Computed values

- amorphous SiO2 surface with OH at an areal density of 4.1 nm⁻², C atom (in C6H16NSi; bonded to 3 H and C; one of 2 alike) of the adsorbed product of the step O-H* + SiMe3(NEt2) → O-SiMe2(NEt2)* + CH4, surface concentration Γ = 0.69 nm⁻²: PBEsol ΔSCF on r²SCAN+rVV10 geometries (remark: not checked against measurements; one small patch, and a learned potential made the glass; the surface is metastable, as it has a lower form; the product may have lower forms) core-level C 1s binding-energy shift (relative to C bonded to 3 H and C in gaseous SiMe3(NEt2)) -0.22 eV